r2SCAN+rVV10 with HSE06 band edges run on monoclinic ZnMgSe2 (Cm), H_i defect, in the growth that favours it most finished: formation energy ΔEf with the Fermi level at the center of the bandgap = 2.01 eV
HSE06 hybrid DFT run on monoclinic Ga2MgBa2P4 (C2/m), Si_Ga defect finished: charge-state transition level (+/0) referenced to the VBM = 0.90 eV, charge-state transition level (+/0) under the CBM = 0.01 eV
HSE06 hybrid DFT run on fluorite-type HgF2, (331) facet, top layer F, then Hg, from the bulk band edges finished: CBM depth below vacuum = 5.9 eV
HSE06 hybrid DFT run on ferroelectric orthorhombic HfO2, La_Hf defect finished: charge-state transition level (0/-) referenced to the VBM = 0.75 eV, charge-state transition level (0/-) under the CBM = 5.34 eV
r2SCAN with HSE06 band edges run on wollastonite (CaSiO3) (P-1), Ca vacancy, site 2i at 0.03 0.25 0.01 finished: ZPL (e⁻ capture at q = -1) = 3.99 eV, reorganisation energy λ for electron capture by a centre of charge -1 = 1.23 eV, average phonon energy for electron capture in charge state -1 = 69 meV, lower limit on the Huang–Rhys factor for electron capture by a center of charge -1 = 17.9, classical barrier for nonradiative electron capture in the -1 charge state = 1.53 eV, emission peak energy for radiative electron capture in charge state -1 = 2.75 eV
r2SCAN with HSE06 band edges run on cubic La2O3 (Ia-3), V_O defect finished: E_ZPL (hole capture, initial charge +1) = 2.97 eV, relaxation energy for hole capture in charge state +1 = 0.67 eV, average phonon energy for hole capture in charge state +1 = 50 meV, lower bound on the Huang–Rhys factor S for hole capture in charge state +1 = 13.3, classical barrier ΔEb for non-radiative hole capture in the +1 charge state = 1.99 eV, free-to-bound emission peak (radiative hole capture, initial q = +1) = 2.30 eV
r2SCAN+rVV10 run on monoclinic ZrSe3 (P21/m), (100) facet, top layer Se, then Se and Zr finished: vertical relaxation of surface selenium (negative towards the centre of the slab) = 0.14 Å
HSE06 hybrid DFT run on wurtzite GaN (P63mc), P_N-Mg_Ga associate (remark: Mg_Ga–P_N(+5) may not be converged; Mg_Ga–P_N can rearrange into a lower defect) finished: charge-state transition level (5+/0) referenced to the VBM = 0.65 eV, charge-state transition level (5+/0) under the CBM = 2.55 eV